Calculated properties

Within DD-PBE0, two H sitting in one O vacancy of amorphous InGaZnO4 (mean across sites, E_F at CBM, reservoirs ½O2 and ½H2) (remark: a learned potential made the glass; not checked against measurements) is found to have a charged-state formation energy (q = +2) of 3.49 eV.
Within rev-vdW-DF2, TaHCp adsorbed on N-terminated ε-TaN(10-11) (remark: this method missed its lab check) is found to have an E_form (ref. Ta(s), CH4(g), H2(g)) of 3.05 eV.
CH2CH adsorbed on Ir(111) already carrying 3.9 C adatoms per square nanometre (1.03 nm² surface supercell) was studied in rev-vdW-DF2 (remark: this method missed its lab check on clean surfaces; the search may have missed a lower arrangement of the layer), where its formation energy (reference species: CH4(g), H2(g)) equals 1.66 eV.
the CH adsorbate on the Si/Ti-terminated Ti5Si3(0001) facet was studied in RPBE//rev-vdW-DF2 (remark: the same calculation in rev-vdW-DF2 missed its lab check; the program warned about an electronic state), where its formation energy (reference species: CH4(g), H2(g)) equals 0.76 eV.
Within optB88-vdW//rev-vdW-DF2, cyclo[C(C(C)(CH2))CCC(CH3)(O)CHCH](ads) on Ru(10-11) (remark: the same calculation in rev-vdW-DF2 missed its lab check) is found to have a ΔE_form with CH4, H2O and H2 gases as the energy reference of 8.95 eV.
Within rev-vdW-DF2, Rh(PF3)3 on the (111) surface of rhodium (remark: this method missed its lab check; a bond is so stretched that an adsorbate may be little more than its pieces; some starts fell apart, so it may be short-lived) is found to have a formation energy ΔE_f with respect to solid rhodium and gaseous HF, PH3 and H2 of -7.78 eV.
SiHN(CH3)2 adsorbed on Si-terminated CoSi2(111) was studied in rev-vdW-DF2 (remark: this method missed its lab check), where its E_form using CH4, NH3, SiH4 and H2 gases as references equals 0.26 eV.
Cl on O's site in amorphous In-Ga oxide (In:Ga = 3:1) (at an O site originally bonded to Ga at 1.93 Å, In at 2.14 Å, In at 2.16 Å, In at 2.27 Å, Fermi level at the conduction band minimum, against ½Cl2 and ½O2) was studied in HISS (remark: a learned potential made the glass; not checked against measurements; one site in one model), where its charged-state formation energy (q = +1) equals 2.64 eV.
MoO(OH) on the (111) surface of molybdenum was studied in r2SCAN+rVV10//rev-vdW-DF2 (remark: the same calculation in rev-vdW-DF2 missed its lab check), where its E_form (ref. Mo(s), H2O(g), H2(g)) equals -3.19 eV.
Within HSE06 (relaxed in HSE06), an O vacancy in amorphous In-Ga-Zn oxide (In:Ga:Zn = 2:1:2) (mean over sites, Fermi level at the conduction band minimum, against ½O2) (remark: a learned potential made the glass; not checked against measurements; some of its traps are shallow in r2SCAN, and may ionise in a larger cell) is found to have a charged-state formation energy (q = 0) of 3.46 eV.
N on O's site in amorphous In-Ga-Zn oxide (In:Ga:Zn = 3:1:1) (at an O site originally bonded to In at 2.06 Å, In at 2.06 Å, In at 2.17 Å, Fermi level at the conduction band minimum, against ½N2 and ½O2) was studied in HISS (remark: a learned potential made the glass; not checked against measurements, and a related check on crystals missed; one site in one model), where its charged-state formation energy (q = +1) equals 5.46 eV and its charged-state formation energy (q = -1) equals 3.58 eV.
Rh(acac)2 adsorbed on Al/Rh-terminated RhAl(110) (acac: acetylacetonate) was studied in optB88-vdW//rev-vdW-DF2 (remark: the same calculation in rev-vdW-DF2 missed its lab check), where its formation energy ΔE_f with respect to solid rhodium and gaseous CH4, H2O and H2 equals 8.84 eV.
PO adsorbed on Si-terminated NbSi2(10-12) was studied in r2SCAN+rVV10//rev-vdW-DF2 (remark: the same calculation in rev-vdW-DF2 missed its lab check; some starts fell apart, so it may be short-lived), where its ΔE_form with H2O, PH3 and H2 gases as the energy reference equals -1.20 eV.
Ni(cyclo[CCHCHCHCH]) adsorbed on Ni/Si-terminated NiSi(010) (axes b < a < c) was studied in r2SCAN+rVV10//rev-vdW-DF2 (remark: the same calculation in rev-vdW-DF2 missed its lab check), where its E_form (ref. Ni(s), CH4(g), H2(g)) equals 5.20 eV.
Si(CH3)3 on the (110) surface of tungsten was studied in rev-vdW-DF2 (remark: this method missed its lab check), where its ΔE_form with CH4, SiH4 and H2 gases as the energy reference equals -0.54 eV.
fluorine incorporated in place of oxygen in the amorphous Ga2O3 network (site: O, original coordination: 3 Ga (1.83, 1.90, 1.93 Å), Fermi level: CBM, reference states: ½F2 and ½O2) was studied in hybrid DFT (HSE06) (remark: a learned potential made the glass; not checked against measurements; one site in one model; includes a lasting rearrangement of the glass), where its charged-state formation energy (q = -1) equals 0.62 eV.
Within DD-PBE0, the N_O defect in a-In-Zn-O (In/Zn = 1/2) (O site, original bond lengths Zn–O 2.00 Å, In–O 2.08 Å, Zn–O 2.09 Å, In–O 2.09 Å, E_F at the CBM, referenced to ½N2 and ½O2) (remark: a learned potential made the glass; not checked against measurements, and a related check on crystals missed; a single hole may be bound too weakly; one site in one model; may include the glass's own relaxation; includes a lasting rearrangement of the glass) is found to have a charged-state formation energy (q = 0) of 4.66 eV.
Al(EtCp)(CH3) adsorbed on Al-terminated RuAl(100) was studied in r2SCAN+rVV10//rev-vdW-DF2 (remark: the same calculation in rev-vdW-DF2 missed its lab check), where its E_form (ref. Al(s), CH4(g), H2(g)) equals 7.46 eV.
Al(N(CH3)2) adsorbed on Al/Ni-terminated NiAl(110) precovered with 7.5 Cl per nm² (0.94 nm² surface supercell) was studied in rev-vdW-DF2 (remark: this method missed its lab check on clean surfaces), where its formation energy ΔE_f with respect to solid aluminum and gaseous CH4, NH3 and H2 equals 0.13 eV and its adsorption energy difference from the bare surface (positive if weaker) equals -0.51 eV.
O at an interstitial site in amorphous In-Ga oxide (In:Ga = 2:1 at. ratio) (at a site where it rests at charge 0 as a peroxide ion, with O bonded to In at 2.18 Å, In at 2.23 Å, In at 2.26 Å, and O bonded to In at 2.17 Å, In at 2.43 Å, In at 2.56 Å, Fermi level at the conduction band minimum, against ½O2) was studied in DFT (r2SCAN) (remark: a learned potential made the glass; not checked against measurements, and a related check on crystals missed; one site in one model), where its charged-state formation energy (q = 0) equals 0.94 eV and its charged-state formation energy (q = -2) equals -0.31 eV.
nitrogen substituting for oxygen in amorphous indium gallium zinc oxide (In:Ga:Zn = 2:1:3) (O site originally coordinated by two Zn (1.94, 1.97 Å) and two In (2.12, 2.27 Å), Fermi level at the CBM, relative to ½N2 and ½O2) was studied in DD-PBE0 (remark: a learned potential made the glass; not checked against measurements, and a related check on crystals missed; one site in one model), where its charged-state formation energy (q = +1) equals 6.00 eV and its charged-state formation energy (q = -1) equals 3.74 eV.
Within optB88-vdW//rev-vdW-DF2, cyclo[C(CCH2)CCHCHCH] adsorbed on Si-terminated NiSi2(111) (remark: the same calculation in rev-vdW-DF2 missed its lab check) is found to have a formation energy (reference species: CH4(g), H2(g)) of 8.35 eV.
Within HSE06 (relaxed in HSE06), O at an interstitial site in amorphous Ga-Zn oxide (Ga:Zn = 5:1 at. ratio) (Fermi energy at the conduction band edge, ½O2 reference, site relaxing to an O–O peroxide dimer in the 0 charge state, with Ga at 1.88 Å and Zn at 2.33 Å on one end, Ga at 1.96 Å and Zn at 2.05 Å on the other) (remark: a learned potential made the glass; not checked against measurements, and a related check on crystals missed; one site in one model) is found to have a charged-state formation energy (q = 0) of 1.42 eV, a charged-state formation energy (q = -1) of 0.56 eV and a charged-state formation energy (q = -2) of -1.24 eV.
Within r2SCAN+rVV10//rev-vdW-DF2, Al(N(CH3)3) adsorbed on Al/Co-terminated CoAl(110) (remark: the same calculation in rev-vdW-DF2 missed its lab check; the slab's lower magnetic state isn't used) is found to have a formation energy ΔE_f with respect to solid aluminum and gaseous CH4, NH3 and H2 of 0.67 eV.
Within hybrid DFT (HSE06), interstitial F in amorphous In-Ga-Zn oxide (In:Ga:Zn = 1:3:6) (at a site where it rests at charge -1 as a fluoride ion, with F bonded to Zn at 1.98 Å, Zn at 1.98 Å, Fermi level at the conduction band minimum, against ½F2) (remark: a learned potential made the glass; not checked against measurements; one site in one model) is found to have a charged-state formation energy (q = -1) of -3.25 eV.
Within r2SCAN+rVV10//rev-vdW-DF2, Al(CH3CH(CH3)O)Cl adsorbed on Al-terminated γ-TiAl(110) (remark: the same calculation in rev-vdW-DF2 missed its lab check; the slab's lower magnetic state isn't used) is found to have a formation energy w.r.t. Al(s) + CH4(g) + H2O(g) + HCl(g) + H2(g) of -1.64 eV.
CH3N(CH)CH2 adsorbed on Ni-terminated δ-Ni2Si(100) (axes b < a < c) was studied in r2SCAN+rVV10//rev-vdW-DF2 (remark: the same calculation in rev-vdW-DF2 missed its lab check), where its ΔE_form with CH4, NH3 and H2 gases as the energy reference equals 3.33 eV.
Within DFT (r2SCAN), O at an interstitial site in amorphous In-Ga-Zn oxide (In:Ga:Zn = 1:2:1 at. ratio) (peroxide dumbbell when relaxed at charge 0, O–Zn 2.03 Å and O–In 2.17 Å at one end, O–In 2.18/2.25/2.52 Å at the other, ε_F at CBM, vs. ½O2) (remark: a learned potential made the glass; not checked against measurements, and a related check on crystals missed; a single hole may be bound too weakly; one site in one model) is found to have a charged-state formation energy (q = -1) of -0.57 eV.
Within DD-PBE0, O at an interstitial site in amorphous In-Ga-Zn oxide (In:Ga:Zn = 5:1:3 at. ratio) (at a site where it rests at charge 0 as a peroxide ion, with O bonded to Ga at 1.87 Å, In at 2.20 Å, and O bonded to Zn at 1.98 Å, Zn at 2.07 Å, Fermi level at the conduction band minimum, against ½O2) (remark: a learned potential made the glass; not checked against measurements, and a related check on crystals missed; a single hole may be bound too weakly; one site in one model) is found to have a charged-state formation energy (q = -1) of 0.56 eV.
Within RPBE//rev-vdW-DF2, Ta(CH3)2Cl2 adsorbed on Al-terminated Al3Ta(110) (remark: the same calculation in rev-vdW-DF2 missed its lab check) is found to have a formation energy ΔE_f with respect to solid tantalum and gaseous CH4, HCl and H2 of -0.50 eV.
interstitial H near the SiO2/4H-SiC interfaces on both polar faces (2.0 Å into the amorphous SiO2 from interface 2, the C face, (000-1), of 4H-SiC against SiO2, bonded to 1 O at charge +1, bonded to 1 C at charge -1, Fermi level at the VBM of 4H-SiC, against H2 molecules) was studied in HISS (remark: one site in one model; the H stays a proton, with its electrons on the stack's own atoms; not checked against measurements), where its ΔH_f (q = 0) equals 0.54 eV.
H_i in the interfacial region of SiO2 on Si(110) (0.2 Å into the Si from interface 1, bonded to 1 Si at charge +1, bonded to 1 Si at charge -1, Fermi level at the VBM of Si, against H2 molecules) was studied in DFT (r2SCAN) (remark: one site in one model; its depth differs with its charge; not checked against measurements), where its ΔH_f (q = -1) equals 1.91 eV.